(112̄0)-oriented trigonal CdGeN₂ surface (P3m1), film thickness 8.2 Å; DFT-PBEsol (remark: doubtful: the gap is so narrow that the bands may be crossed or inverted); theoretical band gap 0.11 eV
Hf₃SSe₂Te₃, neutral selenium-on-tellurium antisite (site 3 of 3) in a sheet, 27-atom supercell; DFT-PBEsol (remark: doubtful); work function φ 4.79 eV
(1 0 0)-oriented tetragonal Al₄CuRh surface (I422), film thickness 12.1 Å; DFT-PBEsol (remark: doubtful: it includes the strain energy of another functional's geometry); E_surf 1.70 J/m²
Hf4ZrSe10 (C2/m); LAK (remark: doubtful: it includes the strain energy of another functional's geometry); formation energy -1.47 eV atom⁻¹
Zn4SnGe3O12 (Cm); DFT-PBEsol (remark: doubtful: it includes the strain energy of another functional's geometry); ΔE_mix vs. Ibam ZnGeO₃ and Ibam ZnSnO₃ 1.656 meV per atom
TiAl2 (Cmmm); PET-OMAD-S (machine-learned potential); formation energy -0.43 eV atom⁻¹
monoclinic GeO₈Si₃ (P2/m), neutral germanium monovacancy, 48-atom supercell, elemental reference states; SevenNet-l3i5 (machine-learned potential); E_form 10.26 eV
monoclinic Mo₂S₃Te (Cm), sheet, 1-layer-thick film; r²SCAN+D3(BJ); formation energy -0.76 eV atom⁻¹
rhombohedral HfSe₆TaV (R3), sheet, 1-layer-thick film; PBE+D3(BJ); spin polarisation near the Fermi level 42.54 %
(1 1 1)-oriented vacancy-ordered double perovskite Cs₂I₆Te surface, film thickness 13.4 Å; PBE0@PBE; electron affinity χ 3.76 eV
hexagonal In₂SSe (P6̄m2); r²SCAN+D3(BJ); theoretical width of the largest electronic gap close to EF 0.883 eV; theoretical highest occupied to lowest unoccupied eigenvalue gap 0.883 eV
orthorhombic MoSi₆W₂ (C222), substitutional rhenium on the molybdenum site, 1/4 substitution; DFT-r2SCAN; lattice parameter a 4.568 angstrom; unit-cell parameter b 7.945 angstrom; length of lattice vector c 6.611 angstrom; mean distance between the dopant and its 10 nearest neighbours 2.617 angstrom; volumetric strain based on volume per atom -0.104 %